First-principles data

DFT (PBEsol) gives antipolar orthorhombic (Pbca) Hf0.5Zr0.5O2 with Sr on 3.12% of the cation sites and compensating vacancies on 1.56% of the O sites (clamped to the polar phase's (001) plane at +2% biaxial strain, in its own lowest orientation, one quasi-random Zr16Hf15SrO63 cell) (remark: not checked against measurements) a ΔE relative to the polar Pca2_1 film of -25.7 meV per formula unit.
r2SCAN meta-GGA predicts that F transport along the coincidence interface of Cu(111) with TaN(0001) of WC type, N-terminated (surface cell ratio 4:3, misorientation 30°, ε1 = -0.6% and ε2 = -0.6% in TaN) (remark: this method missed its lab check; an idealized interface; some host atoms leave their sites in the lowest form) has an activation energy difference relative to bulk diffusion, along the easiest direction of -0.30 eV and a segregation-corrected activation energy difference, Qgb + E_seg − Q_bulk (easiest direction) of -0.96 eV.